Simulation summary

film of iridium(111) on rock salt-type lithium fluoride (001) / r2SCAN+rVV10 (remark: this method failed a lab check: a work of adhesion's change between two substrates) / separation work 0.430 J m-2 / metal–substrate work of adhesion W_a (not exceeding 2σ_metal) 0.427 J m-2 / contact angle (CA) 149 degrees